Computed values

Compound & Space group & Case & Functional & Result \\
\hline
Cs3RhCl7 & P4/mbm & - & r2SCAN+rVV10 & principal component of the electric field gradient at the rhodium site -22.2 ×10²¹ V/m²; (Vxx − Vyy)/Vzz at the Rh site 0.00 \\
V2Ru5Rh & I4/mmm & recoil-free γ-ray resonance absorption by ruthenium-99 & DFT-r2SCAN & average Mössbauer isomer shift (IS) referenced to ruthenium metal 0.09 mm/s \\
Hf2Pd4ZnAl & P-3m1 & - & DFT-r2SCAN & N_5d(EF) of Hf in states/(eV·Hf atom) 0.97; N_4d(EF) of Pd in states/(eV·Pd atom) 0.15; N_3d(EF) of Zn in states/(eV·Zn atom) 0.011; N_3p(EF) of Al in states/(eV·Al atom) 0.75 \\
Sr2H2IBr & P4mm & - & r2SCAN+rVV10 & energy separation ΔE to the next valence band 0.55 eV \\
La2CuNiO6 & R-3 & - & r2SCAN+U & ωp 2.80 eV; root-mean-square Fermi velocity 5.04 ×10⁵ m/s; bulk resistivity × electron mean free path 31.8 ×10⁻¹⁶ Ω m²; minimum plasma frequency 2.79 eV; Drude plasma energy (maximum over directions) 2.82 eV; product of bulk resistivity and mean free path (ρ0λ) along the optimal axis 31.5 ×10⁻¹⁶ Ω m² \\
Rh2Pt3 & I4/mmm & - & DFT-r2SCAN & free-carrier plasma energy without interband screening 6.70 eV; lowest unscreened intraband plasma energy over electric-field directions 5.72 eV; localized surface plasmon resonance quality factor −ε1/ε2 at 633 nm 1.1; opaque-surface solar absorptance α_sol 18 %; visible light transmittance of a 10 nm film 14 %; width of the energy range where the principal components of Re ε differ in sign 0.00 eV \\
K2CuFeCl6 & Fm-3m & - & r2SCAN+U & calculated lowest direct bandgap 0.60 eV \\
LaMg4Rh2 & P42/mnm & - & DFT-r2SCAN & atomic volume 20.5 Å³ per atom \\
K2Mg(H2P2O7)2·2H2O & P-1 & - & DFT-r2SCAN & conduction-band effective mass 0.53 m₀ \\
La2RhIrGe2 & Pmc21 & - & DFT-r2SCAN & reflectance (λ = 450 nm) 47 %; reflectance (λ = 550 nm) 46 %; reflectance (λ = 633 nm) 45 %; reflectance (λ = 650 nm) 46 % \\
SrMg3Cl8 & R-3m & - & r2SCAN+rVV10 & n(Cl 3p) per atom summed over filled states 5.8; mean energy of the filled chlorine 3p states measured from the valence band edge -1.32 eV \\
CaPbHgCl6 & P-31c & - & r2SCAN+rVV10 & formation energy per atom -1.66 eV/atom \\